## Ba2NbIrO6 in Fm-3m
DFT-HSE06 results
computed VBM–CBM gap: 2.99 eV